First-principles data

At the r²SCAN level, an unsupported 1.93-nm-thick nanosheet with (001) faces, made of tetragonal Al3Ti (space group I4/mmm) (D0₂₂ structure, 9 atomic layers, Al-terminated on both faces, 300 K, current along [010], projected on atomic spheres) shows a relative contribution of atomic layer 1 from the top (aluminum) to the ballistic conductance of 2.5 %.